DFT results

- Ru2Nb2C3 [C2/m]: MACE-MPA-0 (machine-learned potential) bulk elastic modulus 214 GPa
- monoclinic BaSiS3 [C2/m, #12]: DFT-PBEsol bulk elastic modulus 35 GPa
- trigonal Bi6SeTe8 [P3m1, #156]: r²SCAN+rVV10 calculated bandgap 0.56 eV
- cubic MoMnIrGe [F-43m, #216]: rSCAN (remark: doubtful) E_form -0.27 eV per atom
- monoclinic Ir2Tl5 [C2/c, #15]: DFT-r2SCAN density of electronic states g(E) within roughly 0.4 eV on either side of the Fermi level 0.487 states/eV per atom, arithmetic mean of the Voigt and Reuss shear moduli 20.22 GPa, aggregate Young's modulus Y (VRH) 54.59 GPa, Hill-averaged Poisson ratio 0.350, aggregate compressional wave velocity VP 2.496 km s⁻¹, vt (polycrystal) 1.199 km s⁻¹
- tetragonal Li4TiS4 [I-42m, #121]: WC E_form -1.38 eV per atom
- monoclinic Hf5Te6Se2 [C2/m, #12]: OFR2 (remark: doubtful: it includes the strain energy of another functional's geometry) E_form -1.00 eV per atom
- tetragonal AgSbF4 [P4/mmm, #123]: TASK hole eff. mass (directional harmonic avg.) 1.682 mₑ, median energy of optical transitions 9.081 eV
- trigonal ZrVSnS6 [P3m1, #156]: DFT (LDA) total magnetic moment per atom 0.11 μ_B/atom
- ScMo5 [C2/m]: MACE-MPA-0 (machine-learned potential) frequency of the lowest Γ-point optical mode (negative values denote imaginary frequencies) 118.8 cm^-1
- NiGe2F6 [C2/m]: DFT (LDA) total magnetic moment per atom 0.22 μ_B/atom
- cubic ZrIrCuAl [P-43m, #215]: HLE17 spectral reflectance at 589 nm 46.85 %, refractive index n (λ = 589 nm) 3.915, imaginary part of the refractive index at 589 nm 2.303, refractive index n (λ = 193 nm) 1.408, imaginary part of the refractive index at 193 nm 2.588
- tetragonal PdPtSi2 [P4mm, #99], uniaxial strain ∥ [100]: -1%: HSE03 calculated bandgap 0.00 eV
- triclinic Li2InGaSSe3 [P1, #1]: DFT-PBEsol atomic volume 23.7 Å³/atom
- Cd2Zn4Se3S3 [P1]: DFT-PBEsol calculated bandgap 1.18 eV
- Mn5C2 [C2/c]: DFT-HSE06 density of electronic states g(E) within roughly 0.4 eV on either side of the Fermi level 0.692 states/eV per atom
- ZrSnSSe3 [Cm], +1.6% biaxial strain in the (100) plane: HISS (remark: doubtful) calculated Eg^dir 0.846 eV
- rhombohedral KScC2O6 [R-3, #148]: MACE-MPA-0+D3(BJ) (machine-learned potential) (remark: without LO-TO splitting) maximum zone-center phonon frequency (no LO-TO splitting) 1403 cm^-1
- trigonal SrTlO6I [P312, #149]: MN15-L (remark: doubtful) hole eff. mass (directional harmonic avg.) 6.464 mₑ
- rhombohedral Pb3CdS2Se2 [R3m, #160], -0.75% biaxial strain parallel to (11-20): vdW-DF-cx atomic volume 26.0 Å³/atom
- Sc3N [R-3c]: DFT-r2SCAN atomic volume 18.2 Å³/atom
- orthorhombic NiPdIn2 [Pmm2, #25], -1% biaxial strain parallel to (001): DFT-PBEsol calculated bandgap 0.00 eV
- orthorhombic Cu2PtNiAl4 [Fmm2, #42]: optPBE-vdW (remark: doubtful: it includes the strain energy of another functional's geometry) E_form -0.51 eV per atom
- orthorhombic PdFeCo6 [Cmmm, #65]: DFT-r2SCAN E_form 0.01 eV per atom